Relaxed structures from a DFT study of the etch step *Ga + *AsH + HF(g) + HF(g) → *Ga-F + *AsH-H + HF(g) (HF splitting its H-F bond over Ga and AsH, with a second HF as the proton's relay) on GaAs(100)-(2×2), ending in As dimers with one H each

They can include metastable forms and reference structures, such as a clean host or a free molecule. Learned potentials proposed many of the starting structures, and made any amorphous part.

A slab (As40F2Ga32H10), relaxed in r2SCAN+rVV10 with the first 36 atoms held:
84
Lattice="11.2952 0 0 0 11.2952 0 0 0 27.5" pbc="T T F"
H 3.93 3.989 6
H 10.189 4.482 6
H 9.578 9.637 6
H 4.541 10.13 6
As 6.582 0.918 7.049
As 1.889 1.906 7.049
As 0.935 6.565 7.049
As 7.537 7.554 7.049
As 3.645 3.647 7.444
As 10.473 4.824 7.444
As 9.293 9.295 7.444
As 4.826 10.472 7.444
Ga 2.819 0.202 8.573
Ga 5.653 2.621 8.573
Ga 0.199 2.83 8.589
Ga 2.625 5.642 8.589
Ga 8.466 5.85 8.573
Ga 0.005 8.269 8.573
Ga 5.847 8.477 8.589
Ga 8.273 11.289 8.589
As 9.883 1.412 9.899
As 7.059 4.236 9.864
As 4.236 7.059 9.899
As 1.412 9.883 9.864
As 4.236 1.412 10.125
As 9.883 7.059 10.125
As 1.412 4.236 10.158
As 7.059 9.883 10.158
Ga 0 0 11.433
Ga 5.648 0 11.433
Ga 2.824 2.824 11.433
Ga 8.471 2.824 11.433
Ga 0 5.648 11.433
Ga 5.648 5.648 11.433
Ga 2.824 8.471 11.433
Ga 8.471 8.471 11.433
As 4.285 4.196 12.838
As 9.833 4.278 12.84
As 9.936 9.84 12.84
As 4.183 9.926 12.839
As 1.452 1.362 12.851
As 7.018 1.462 12.852
As 7.101 7.009 12.85
As 1.371 7.109 12.855
Ga 8.491 0.001 14.113
Ga 11.279 2.825 14.115
Ga 2.843 5.648 14.12
Ga 5.624 8.465 14.111
Ga 5.642 2.844 14.395
Ga 8.47 5.625 14.397
Ga 0.005 8.501 14.403
Ga 2.821 11.273 14.398
As 7.055 9.881 15.437
As 9.89 1.407 15.475
As 1.423 4.224 15.453
As 4.235 7.06 15.481
As 4.226 1.417 15.863
As 7.047 4.243 15.897
As 9.886 7.06 15.866
As 1.415 9.888 15.912
Ga 11.28 0.258 17.11
Ga 8.534 2.634 17.067
Ga 2.593 2.849 17.105
Ga 0.248 5.619 17.064
Ga 5.607 5.888 17.109
Ga 2.856 8.232 17.106
Ga 8.223 8.495 17.06
Ga 5.84 11.242 17.053
As 10.483 3.662 18.22
As 3.638 4.824 18.237
As 4.836 9.287 18.235
As 9.302 10.456 18.211
As 7.569 0.902 18.518
As 1.896 6.561 18.632
As 6.579 7.557 18.631
As 0.919 1.928 18.657
F 4.022 1.217 19.33
H 10.128 4.008 19.648
H 3.957 4.485 19.674
H 4.531 9.647 19.668
H 9.581 10.142 19.663
H 4.631 1.241 20.057
H 6.582 1.095 20.42
F 5.864 1.214 21.061

A slab (As40F2Ga32H10), relaxed in r2SCAN+rVV10 with the first 36 atoms held:
84
Lattice="11.2952 0 0 0 11.2952 0 0 0 27.5" pbc="T T F"
H 3.93 3.989 6
H 10.189 4.482 6
H 9.578 9.637 6
H 4.541 10.13 6
As 6.582 0.918 7.049
As 1.889 1.906 7.049
As 0.935 6.565 7.049
As 7.537 7.554 7.049
As 3.645 3.647 7.444
As 10.473 4.824 7.444
As 9.293 9.295 7.444
As 4.826 10.472 7.444
Ga 2.819 0.202 8.573
Ga 5.653 2.621 8.573
Ga 0.199 2.83 8.589
Ga 2.625 5.642 8.589
Ga 8.466 5.85 8.573
Ga 0.005 8.269 8.573
Ga 5.847 8.477 8.589
Ga 8.273 11.289 8.589
As 9.883 1.412 9.899
As 7.059 4.236 9.864
As 4.236 7.059 9.899
As 1.412 9.883 9.864
As 4.236 1.412 10.125
As 9.883 7.059 10.125
As 1.412 4.236 10.158
As 7.059 9.883 10.158
Ga 0 0 11.433
Ga 5.648 0 11.433
Ga 2.824 2.824 11.433
Ga 8.471 2.824 11.433
Ga 0 5.648 11.433
Ga 5.648 5.648 11.433
Ga 2.824 8.471 11.433
Ga 8.471 8.471 11.433
As 4.288 4.192 12.841
As 9.831 4.279 12.838
As 9.935 9.841 12.84
As 4.183 9.927 12.84
As 1.454 1.36 12.85
As 7.017 1.463 12.853
As 7.099 7.01 12.851
As 1.373 7.109 12.853
Ga 8.492 0.003 14.114
Ga 11.271 2.816 14.107
Ga 2.849 5.653 14.115
Ga 5.627 8.471 14.113
Ga 5.649 2.848 14.406
Ga 8.462 5.621 14.397
Ga 0.007 8.496 14.399
Ga 2.824 11.275 14.402
As 1.417 4.225 15.432
As 7.058 9.886 15.44
As 9.883 1.412 15.477
As 4.243 7.059 15.481
As 4.236 1.41 15.877
As 7.056 4.238 15.911
As 9.874 7.065 15.855
As 1.411 9.89 15.907
Ga 0.194 5.58 17.03
Ga 11.26 0.244 17.106
Ga 8.494 2.576 17.098
Ga 2.583 2.857 17.077
Ga 5.626 5.9 17.115
Ga 2.893 8.275 17.091
Ga 8.222 8.503 17.069
Ga 5.886 11.253 17.08
As 10.472 3.635 18.224
As 3.642 4.826 18.227
As 9.284 10.47 18.219
As 4.854 9.289 18.253
As 1.883 6.55 18.52
As 7.544 0.908 18.632
As 0.926 1.914 18.636
As 6.595 7.556 18.648
H 10.165 4.011 19.655
H 3.916 4.528 19.682
H 4.521 9.617 19.687
H 9.604 10.123 19.655
H 1.749 6.721 20.676
F 4.402 7.229 21.078
H 3.539 7.097 21.428
F 1.929 6.817 21.618

A slab (As40FGa32H9), relaxed in r2SCAN+rVV10 with the first 36 atoms held:
82
Lattice="11.2952 0 0 0 11.2952 0 0 0 27.5" pbc="T T F"
H 3.93 3.989 6
H 10.189 4.482 6
H 9.578 9.637 6
H 4.541 10.13 6
As 6.582 0.918 7.049
As 1.889 1.906 7.049
As 0.935 6.565 7.049
As 7.537 7.554 7.049
As 3.645 3.647 7.444
As 10.473 4.824 7.444
As 9.293 9.295 7.444
As 4.826 10.472 7.444
Ga 2.819 0.202 8.573
Ga 5.653 2.621 8.573
Ga 0.199 2.83 8.589
Ga 2.625 5.642 8.589
Ga 8.466 5.85 8.573
Ga 0.005 8.269 8.573
Ga 5.847 8.477 8.589
Ga 8.273 11.289 8.589
As 9.883 1.412 9.899
As 7.059 4.236 9.864
As 4.236 7.059 9.899
As 1.412 9.883 9.864
As 4.236 1.412 10.125
As 9.883 7.059 10.125
As 1.412 4.236 10.158
As 7.059 9.883 10.158
Ga 0 0 11.433
Ga 5.648 0 11.433
Ga 2.824 2.824 11.433
Ga 8.471 2.824 11.433
Ga 0 5.648 11.433
Ga 5.648 5.648 11.433
Ga 2.824 8.471 11.433
Ga 8.471 8.471 11.433
As 7.039 1.441 12.843
As 4.292 4.188 12.846
As 9.849 4.271 12.845
As 1.355 7.125 12.837
As 9.932 9.843 12.834
As 4.195 9.906 12.845
As 1.444 1.395 12.856
As 7.07 7.017 12.859
Ga 2.83 5.666 14.078
Ga 8.503 11.287 14.133
Ga 0.011 2.862 14.178
Ga 5.585 8.433 14.181
Ga 5.683 2.818 14.377
Ga 8.458 5.621 14.361
Ga 11.284 8.509 14.399
Ga 2.825 11.286 14.351
As 9.909 1.411 15.492
As 1.439 4.336 15.51
As 4.128 7.032 15.549
As 7.065 9.852 15.456
As 4.292 1.362 15.825
As 9.846 7.048 15.818
As 1.423 9.932 15.843
As 7.104 4.185 15.871
Ga 2.764 2.928 16.966
Ga 5.533 5.712 17.005
Ga 0.037 0.268 17.097
Ga 8.545 2.561 17.126
Ga 0.186 5.703 17.129
Ga 2.753 8.296 17.147
Ga 8.2 8.429 17.076
Ga 5.911 11.215 17.094
F 4.153 4.293 17.545
As 10.552 3.654 18.242
As 4.819 9.225 18.236
As 9.325 10.432 18.218
As 7.582 0.872 18.642
As 1.082 1.995 18.585
As 6.483 7.407 18.595
As 1.17 7.288 18.683
H 2.123 4.569 19.629
H 10.253 3.963 19.691
H 4.537 9.559 19.683
H 9.642 10.097 19.658
As 2.791 5.905 19.919
H 2.004 6.051 21.215

A slab (As40FGa32H9), relaxed in r2SCAN+rVV10 with the first 36 atoms held:
82
Lattice="11.2952 0 0 0 11.2952 0 0 0 27.5" pbc="T T F"
H 3.93 3.989 6
H 10.189 4.482 6
H 9.578 9.637 6
H 4.541 10.13 6
As 6.582 0.918 7.049
As 1.889 1.906 7.049
As 0.935 6.565 7.049
As 7.537 7.554 7.049
As 3.645 3.647 7.444
As 10.473 4.824 7.444
As 9.293 9.295 7.444
As 4.826 10.472 7.444
Ga 2.819 0.202 8.573
Ga 5.653 2.621 8.573
Ga 0.199 2.83 8.589
Ga 2.625 5.642 8.589
Ga 8.466 5.85 8.573
Ga 0.005 8.269 8.573
Ga 5.847 8.477 8.589
Ga 8.273 11.289 8.589
As 9.883 1.412 9.899
As 7.059 4.236 9.864
As 4.236 7.059 9.899
As 1.412 9.883 9.864
As 4.236 1.412 10.125
As 9.883 7.059 10.125
As 1.412 4.236 10.158
As 7.059 9.883 10.158
Ga 0 0 11.433
Ga 5.648 0 11.433
Ga 2.824 2.824 11.433
Ga 8.471 2.824 11.433
Ga 0 5.648 11.433
Ga 5.648 5.648 11.433
Ga 2.824 8.471 11.433
Ga 8.471 8.471 11.433
As 7.04 1.44 12.843
As 4.293 4.188 12.846
As 9.851 4.27 12.844
As 1.355 7.125 12.838
As 9.933 9.843 12.835
As 4.195 9.905 12.845
As 1.444 1.396 12.856
As 7.066 7.02 12.86
Ga 2.829 5.667 14.078
Ga 8.505 11.287 14.133
Ga 0.012 2.863 14.181
Ga 5.58 8.432 14.188
Ga 2.826 11.286 14.349
Ga 5.683 2.816 14.377
Ga 8.458 5.622 14.353
Ga 11.285 8.509 14.4
As 9.912 1.409 15.493
As 1.444 4.337 15.513
As 7.065 9.852 15.456
As 4.12 7.03 15.559
As 4.291 1.36 15.824
As 9.844 7.044 15.811
As 1.426 9.934 15.843
As 7.112 4.181 15.862
Ga 2.771 2.931 16.971
Ga 5.542 5.704 16.992
Ga 0.043 0.271 17.101
Ga 8.549 2.561 17.125
Ga 0.192 5.711 17.127
Ga 8.208 8.432 17.071
Ga 5.914 11.218 17.092
Ga 2.751 8.303 17.162
F 4.188 4.262 17.534
As 10.555 3.66 18.239
As 4.825 9.225 18.24
As 9.329 10.433 18.219
As 7.585 0.873 18.642
As 1.085 2.002 18.589
As 6.491 7.403 18.587
As 1.095 7.361 18.664
H 3.732 5.932 19.281
H 10.25 3.967 19.688
H 4.55 9.557 19.69
H 9.641 10.094 19.659
H 2.01 4.711 19.809
As 2.536 6.085 20.206

A slab (As40FGa32H9), relaxed in r2SCAN+rVV10 with the first 36 atoms held:
82
Lattice="11.2952 0 0 0 11.2952 0 0 0 27.5" pbc="T T F"
H 3.93 3.989 6
H 10.189 4.482 6
H 9.578 9.637 6
H 4.541 10.13 6
As 6.582 0.918 7.049
As 1.889 1.906 7.049
As 0.935 6.565 7.049
As 7.536 7.554 7.049
As 3.645 3.647 7.444
As 10.474 4.824 7.444
As 9.293 9.295 7.444
As 4.826 10.472 7.444
Ga 2.819 0.202 8.573
Ga 5.653 2.621 8.573
Ga 0.199 2.83 8.589
Ga 2.625 5.642 8.589
Ga 8.466 5.85 8.573
Ga 0.005 8.269 8.573
Ga 5.846 8.477 8.589
Ga 8.272 11.289 8.589
As 9.883 1.412 9.899
As 7.06 4.236 9.864
As 4.236 7.06 9.899
As 1.412 9.883 9.864
As 4.236 1.412 10.125
As 9.883 7.06 10.125
As 1.412 4.236 10.158
As 7.06 9.883 10.158
Ga 0 0 11.434
Ga 5.648 0 11.434
Ga 2.824 2.824 11.434
Ga 8.471 2.824 11.434
Ga 0 5.648 11.434
Ga 5.648 5.648 11.434
Ga 2.824 8.471 11.434
Ga 8.471 8.471 11.434
As 7.038 1.442 12.843
As 4.292 4.189 12.847
As 9.853 4.269 12.845
As 1.355 7.125 12.838
As 9.931 9.844 12.835
As 4.193 9.91 12.845
As 1.445 1.393 12.858
As 7.067 7.019 12.858
Ga 2.829 5.665 14.079
Ga 8.504 11.288 14.133
Ga 0.013 2.862 14.18
Ga 5.583 8.437 14.18
Ga 5.681 2.818 14.378
Ga 8.457 5.621 14.353
Ga 11.287 8.512 14.399
Ga 2.824 11.285 14.36
As 9.913 1.407 15.494
As 1.438 4.339 15.514
As 4.131 7.033 15.548
As 7.061 9.858 15.456
As 4.286 1.37 15.835
As 9.838 7.052 15.806
As 7.112 4.181 15.865
As 1.427 9.924 15.856
Ga 2.761 2.941 16.982
Ga 5.544 5.71 16.989
Ga 0.044 0.274 17.104
Ga 8.549 2.561 17.128
Ga 0.174 5.715 17.117
Ga 8.207 8.44 17.068
Ga 5.91 11.221 17.096
Ga 2.767 8.287 17.162
F 4.168 4.313 17.547
As 10.549 3.66 18.239
As 4.825 9.228 18.244
As 9.329 10.434 18.219
As 7.583 0.872 18.645
As 1.08 2.004 18.596
As 6.492 7.406 18.583
As 1.165 7.284 18.682
H 10.24 3.973 19.686
H 3.875 6.351 19.668
H 4.543 9.549 19.694
H 9.639 10.087 19.658
As 2.542 5.661 19.922
H 2.357 6.425 21.226

A slab (As40FGa32H9), relaxed in r2SCAN+rVV10 with the first 36 atoms held:
82
Lattice="11.2952 0 0 0 11.2952 0 0 0 27.5" pbc="T T F"
H 3.93 3.989 6
H 10.189 4.482 6
H 9.578 9.637 6
H 4.541 10.13 6
As 6.582 0.918 7.049
As 1.889 1.906 7.049
As 0.935 6.565 7.049
As 7.537 7.554 7.049
As 3.645 3.647 7.444
As 10.473 4.824 7.444
As 9.293 9.295 7.444
As 4.826 10.472 7.444
Ga 2.819 0.202 8.573
Ga 5.653 2.621 8.573
Ga 0.199 2.83 8.589
Ga 2.625 5.642 8.589
Ga 8.466 5.85 8.573
Ga 0.005 8.269 8.573
Ga 5.847 8.477 8.589
Ga 8.273 11.289 8.589
As 9.883 1.412 9.899
As 7.059 4.236 9.864
As 4.236 7.059 9.899
As 1.412 9.883 9.864
As 4.236 1.412 10.125
As 9.883 7.059 10.125
As 1.412 4.236 10.158
As 7.059 9.883 10.158
Ga 0 0 11.433
Ga 5.648 0 11.433
Ga 2.824 2.824 11.433
Ga 8.471 2.824 11.433
Ga 0 5.648 11.433
Ga 5.648 5.648 11.433
Ga 2.824 8.471 11.433
Ga 8.471 8.471 11.433
As 7.039 1.441 12.843
As 4.292 4.188 12.846
As 9.849 4.271 12.845
As 1.355 7.124 12.837
As 9.932 9.842 12.834
As 4.195 9.907 12.845
As 1.444 1.395 12.857
As 7.07 7.018 12.859
Ga 2.831 5.667 14.078
Ga 8.503 11.286 14.132
Ga 0.01 2.863 14.178
Ga 5.586 8.434 14.181
Ga 5.683 2.819 14.377
Ga 8.459 5.623 14.36
Ga 11.285 8.508 14.399
Ga 2.824 11.286 14.353
As 9.909 1.41 15.492
As 1.438 4.34 15.511
As 4.13 7.034 15.547
As 7.064 9.854 15.457
As 4.292 1.366 15.828
As 9.844 7.05 15.818
As 1.424 9.929 15.844
As 7.106 4.185 15.868
Ga 2.761 2.931 16.967
Ga 5.533 5.708 17.001
Ga 0.036 0.266 17.095
Ga 8.544 2.561 17.125
Ga 0.182 5.705 17.131
Ga 2.759 8.297 17.149
Ga 8.198 8.43 17.076
Ga 5.91 11.217 17.096
F 4.156 4.302 17.551
As 10.549 3.655 18.241
As 4.821 9.226 18.238
As 9.324 10.431 18.219
As 7.582 0.873 18.643
As 1.078 1.994 18.586
As 6.481 7.402 18.595
As 1.17 7.291 18.681
H 2.145 4.564 19.597
H 10.249 3.965 19.69
H 4.536 9.555 19.686
H 9.64 10.097 19.659
As 2.771 5.908 19.939
H 1.939 6.007 21.21
